compound & symmetry & method & remark & energy of mixing from In5NP2Sb2 and In5NAs2Sb2 in the R3m structure [meV/atom] \\
\hline
monoclinic AsIn$_{10}$N$_{2}$P$_{3}$Sb$_{4}$ & Pm, #6 & r²SCAN & doubtful: it includes the strain energy of another functional's geometry & 0.190 \\